{"compound": "bcc Fe", "space_group": "Im-3m", "system": "+4.5% biaxial strain in the (111) plane", "method": "DFT (LDA)", "net magnetic moment μ [Bohr magnetons per atom]": 2.3, "expt.": "unstrained Fe (bcc, Im-3m): saturation moment per atom = 2.219 μB"}